Simulation summary

formula  space group  case  functional  result
PtZnSeTe  P4/mmm, no. 123  under uniaxial strain of +2.4% in the [110] direction  GGA-PBEsol  density of states within about 0.2 eV of the Fermi energy 0.343 states/eV per atom; mean magnitude of the group velocity on the Fermi surface 9.580 10⁵ m/s; strain energy 6.216 meV/atom; tension-positive uniaxial stress 4.114 GPa
Nb3Co3GeSi2  P-6, no. 174  -  WC  density of states within about 0.2 eV of the Fermi energy 0.834 states/eV per atom; spin polarization around the Fermi energy -10.85 %; largest local magnetic moment (spin contribution) 0.319 Bohr magnetons
orthorhombic nickel monosilicide  Pnma, no. 62  strained +4.5% in shear between [010] and [100]  optB88-vdW  density of states within about 0.2 eV of the Fermi energy 0.265 states/eV per atom
B2 YAu  -  -  GGA-PBE  density of states within about 0.2 eV of the Fermi energy 0.604 states/eV per atom; mean magnitude of the group velocity on the Fermi surface 5.994 10⁵ m/s; modulus of rigidity (Hill average) 32.66 GPa; Young's modulus (Voigt–Reuss–Hill average) 86.91 GPa; elastic tensor component C11 127.1 GPa; elastic tensor component C12 64.62 GPa
TaSF2  P4/mmm, no. 123  (001) biaxial strain, ε = +2%  GGA-PBE  density of states within about 0.2 eV of the Fermi energy 0.497 states/eV per atom; mean magnitude of the group velocity on the Fermi surface 4.765 10⁵ m/s
ZrMoN2  P4/mmm, no. 123  -  PW91  density of states within about 0.2 eV of the Fermi energy 0.643 states/eV per atom; mean magnitude of the group velocity on the Fermi surface 5.119 10⁵ m/s
zinc-blende cobalt mononitride  -  -  LDA  density of states within about 0.2 eV of the Fermi energy 0.692 states/eV per atom; mean magnitude of the group velocity on the Fermi surface 5.127 10⁵ m/s
Ag3Al5  Amm2  +2.25% uniaxial strain along [001], other dimensions held  GGA-PBEsol  density of states within about 0.2 eV of the Fermi energy 0.348 states/eV per atom; tension-positive uniaxial stress 2.669 GPa
FeCoPtNi  Pmmm, no. 47  (001) biaxial strain, ε = -0.75%  rVV10  density of states within about 0.2 eV of the Fermi energy 0.654 states/eV per atom; mean magnitude of the group velocity on the Fermi surface 3.613 10⁵ m/s; spin polarization around the Fermi energy -42.68 %; largest local magnetic moment (spin contribution) 2.849 Bohr magnetons
TaNbCN  P3m1, no. 156  +2.4% [0001] uniaxial strain, lateral dimensions fixed  PW91  density of states within about 0.2 eV of the Fermi energy 0.541 states/eV per atom; mean magnitude of the group velocity on the Fermi surface 3.613 10⁵ m/s
LiC  P-6m2  -  PBEsol+D3(BJ)  density of states within about 0.2 eV of the Fermi energy 0.334 states/eV per atom
IrAgCd4Al2  R3m, no. 160  -  LAK  density of states within about 0.2 eV of the Fermi energy 0.342 states/eV per atom